DFT results

| Crystal | Space group | Method | Result |
|---|---|---|---|
| HfPoS | P3m1, trigonal | r2SCAN+rVV10 | mean atoms-in-molecules (AIM) charge on Hf 1.92 e; mean atoms-in-molecules (AIM) charge on Po -0.71 e; mean atoms-in-molecules (AIM) charge on S -1.21 e |
| PdIr8 | I4/mmm, tetragonal | DFT (r2SCAN) | K_0 351 GPa |